Simulation summary

With PET-OMat-S (machine-learned potential), we obtain for Mn4FeAl5 (P4/mmm, tetragonal) (remark: doubtful: it relaxed to a cell whose proportions differ from the given one's by over 8%) a bulk modulus K of 142 GPa.